{"compound": "a-InGaZnO (In:Ga:Zn = 5:1:6) with one O atom replaced by N", "system": "charge +1, as N bonded to an O, with O bonded to Zn at 1.99 Å, In at 2.35 Å, and N bonded to Ga at 1.94 Å, In at 2.11 Å, In at 2.24 Å", "method": "DFT (r2SCAN)", "remark": "a learned potential made the glass", "O-N bond length [Å]": 1.518, "highest harmonic wavenumber of the defect's atoms, with the host held [cm-1]": 775, "Bader charge of that O [e]": -0.88, "Bader charge of that N [e]": -0.91}
{"compound": "h-boron nitride", "space_group": "P6₃/mmc", "system": "Fe in an interstitial position (Feᵢ)", "method": "r²SCAN+rVV10 with HSE06 band edges", "remark": "a lower state may be missing", "zero phonon line (hole capture at charge 0) [eV]": 2.99, "relaxation energy (hole capture at charge 0) [eV]": 0.38, "mean phonon energy (hole capture at charge 0) [meV]": 119, "lower bound on the Huang Rhys factor (hole capture at charge 0)": 3.2, "classical barrier to nonradiative capture (hole capture at charge 0) [eV]": 4.46, "emission width at 300 K (hole capture at charge 0) [eV]": 0.51}
{"compound": "polar orthorhombic hafnium(IV) oxide", "space_group": "Pca2₁", "system": "C substituting for O (C_{O}), charge +1, spin 1/2, on the O site with 4 Hf at a mean 2.18 Å, about C1 symmetry, nucleus: O with 3 Hf at 2.04 to 2.22 Å, 2.56 Å from the atom with the most spin", "method": "r²SCAN on HSE06 geometries", "remark": "the electron may be partly the host's own", "quadrupole coupling eQVzz/h of ¹⁷O [MHz]": 1.78, "net spin on the atom (in its Voronoi cell) [electrons]": 0.044}
{"compound": "indium gallium oxide (amorphous, 1 In per 2 Ga)", "system": "O atom (bonded to 1 In and 2 Ga; 3.16 Å from the defect) at an O vacancy (charge 0; the missing O was bonded to 2 In and 1 Ga; nearest metals Ga at 1.6 Å, In at 1.9 Å, In at 2.4 Å, Ga at 3.0 Å and Ga at 3.4 Å)", "method": "DFT (r2SCAN)", "remark": "such values missed their lab check; a learned potential made the glass", "quadrupole coupling C_Q of ¹⁷O [MHz]": 4.87, "field-gradient asymmetry η": 0.45}
{"compound": "pristine (010) facet of Pnma NiSi (smallest lattice constant b)", "system": "O atom (bonded to H and O) of intact adsorbed H2O2, 0.89 nm⁻² coverage", "method": "RPBE ΔSCF on r²SCAN+rVV10 geometries", "remark": "its lab check passed, but had no case like this; the thin slab distorts; the surface is metastable, as it has a lower form; at best metastable, as a reacted form is lower", "core-level O 1s binding energy (from the Fermi level, calibrated to one measured line) [eV]": 531.65}
{"compound": "O-adatom-covered ε-TaN(10-11) (N-terminated)", "system": "supercell area of 1.12 nm²", "method": "RPBE//rev-vdW-DF2", "remark": "not checked against measurements; the surface itself rearranges; may be far too high, as forms that rebuild the surface were set aside", "mean formation energy per adsorbate (17.9 per nm², against O2(g)) [eV]": -2.16}
{"compound": "La-doped wurtzite AlN with La on 33.3% of cation sites", "system": "(0001) film, ε_xx = ε_yy = 0%, single SQS cell (Al₃₂La₁₆N₄₈), single ferroelectric domain", "method": "DFT (r2SCAN)", "remark": "not checked against measurements", "elastic constant C11 [GPa]": 200, "elastic constant C12 [GPa]": 111, "elastic constant C13 [GPa]": 100, "elastic constant C33 [GPa]": 234, "elastic constant C44 [GPa]": 44}
{"compound": "TiN(001)/m-HfO₂(010)/TiN(001) stack with 3.7 extra O atoms per nm²", "system": "O atom (bonded to 1 Ti at 1.70 Å and 1 Mg at 1.96 Å with an angle of 127°; bonded to the added Mg; 2.0 Å into the monoclinic HfO2(010) from the electrode's outer plane) at Mg on Hf's site (3.2 Å into the monoclinic HfO2(010) from the electrode's outer plane) in a stack", "method": "r²SCAN ΔSCF", "remark": "atoms' shifts narrowly missed their lab check; one small model of the interface", "core-level O 1s binding-energy shift (relative to the same atom without the defect) [eV]": -0.57}
{"compound": "(2×1)-reconstructed Si(100) carrying one H on every dimer atom", "system": "etch step (*Si)2SiF2 + H2O2(g) → (*Si)SiF2(OH) + *Si(OH) (H2O2 breaking the Si-Si back bond; once the site has reacted with 1 HF), 1.18 nm² supercell", "method": "r²SCAN+rVV10", "length of the new Si-O bond in the product (shorter of two) [Å]": 1.66, "length of the new Si-O bond in the product (longer of two) [Å]": 1.73}
{"compound": "α-cristobalite SiO₂(101) with a single-silanol density of 4.9 nm⁻²", "system": "band of the O-H stretch of weakly hydrogen-bonded OH bonded to Si (one mode per cell) at the reacting site after the step O-H* + SiMe2(NMe2)2 → O-SiMe(NMe2)2* + CH4, 1.6 nm² surface cell", "method": "r²SCAN+rVV10", "remark": "the product may have lower forms", "mean length of the stretching bonds [Å]": 0.966, "Cartesian force constant between the bond's two atoms (along the bond) [eV/Å²]": 48.0, "hydrogen-bond length from H to O [Å]": 2.38}
{"compound": "the gas-phase dissociative electron attachment e⁻ + MeNH2 → CH3 + NH2⁻", "system": "parent molecule: methylamine", "method": "PBE0-D3(BJ)//ωB97X-D3(BJ)", "remark": "not checked against measurements", "thermochemical threshold energy at 0 K [eV]": 2.96}
{"compound": "electron-impact cracking of ReO₃F gas to ReO₂F⁺ + O + 2e⁻", "method": "B2GP-PLYP-D3(BJ)//ωB97X-D3(BJ)", "remark": "not checked against measurements", "thermochemical threshold energy at 0 K [eV]": 16.31}
{"compound": "the gas-phase reaction WF6 + cyclo[OSiH2OSiH2] → W(OSiH2OSiH2F)F5", "system": "second reactant: a molecular model of a siloxane ring of two Si; surface modeled: silica", "method": "transition-state theory with Eckart tunneling on ωB97M-V//ωB97X-D3(BJ)", "remark": "not checked against measurements; overstated, as the saddle lies below the reactants", "log10 of the reaction probability per collision (100 °C, high-pressure limit)": -4.5, "log10 of the reaction probability per collision (200 °C, high-pressure limit)": -4.6, "log10 of the reaction probability per collision (300 °C, high-pressure limit)": -4.6, "log10 of the reaction probability per collision (400 °C, high-pressure limit)": -4.7}
{"compound": "gas-phase reaction SnH3F → SnH2F + H", "method": "ωB97M-V//PBE0-D3(BJ)", "bond dissociation enthalpy at 298 K [kJ/mol]": 313.5, "Gibbs energy of reaction at 298 K and 1 bar [kJ/mol]": 276, "Gibbs energy of reaction at 500 K and 1 bar [kJ/mol]": 250, "Gibbs energy of reaction at 700 K and 1 bar [kJ/mol]": 224}
{"compound": "an isolated pair of neutral Ge and Hf atoms", "system": "lowest electronic state found, relative to the separate atoms", "method": "scalar-relativistic Hartree-Fock", "remark": "not checked against measurements; lacks spin-orbit coupling, which matters here", "interaction energy (1 Å apart) [eV]": 178.6, "interaction energy (1.1 Å apart) [eV]": 114.6, "interaction energy (1.2 Å apart) [eV]": 74.21, "interaction energy (1.3 Å apart) [eV]": 48.59, "interaction energy (1.4 Å apart) [eV]": 32.21, "interaction energy (1.5 Å apart) [eV]": 21.59}
{"compound": "H interstitial at the Σ3 (111)[1-10] symmetric tilt grain boundary in CsCl-type RhAl", "system": "areal solute density 1/0.61 nm⁻²", "method": "DFT (PBEsol)", "remark": "not checked against measurements; the fracture surfaces are metastable", "Rice-Wang change in the work of separation per solute atom (negative if embrittling) (solute at its most stable site on either fracture surface) [eV]": -1.07}